* Sr4Ge3O10 (Cmce): r2SCANh calculated minimum direct energy gap 5.34 eV, density 5.608 g/cm³, energy above the lowest-energy combination of other phases 85 meV atom⁻¹
* CdPdTeO6 (P-31c): HSE06 calculated minimum direct energy gap 3.39 eV